DFT results

Ge2P2Te in P-3m1; PET-OMat-S (machine-learned potential) (remark: doubtful: it includes the strain energy of another functional's geometry); formation energy 0.11 eV per atom